DFT results

## dissociation of adsorbed H2O into adsorbed OH and H on the Rh(111) surface precovered with 1.9 MeCp ligands per nm², surface cell area 1.57 nm²
rev-vdW-DF2 results
O-H bond length in the transition state (breaking bond): 1.49 angstrom
imaginary frequency of the transition state (magnitude, rigid slab): 950 cm-1
net atomic Bader charges summed over the adsorbate in the transition state: -0.33 e
ZPE correction to E_a,fwd: -0.18 eV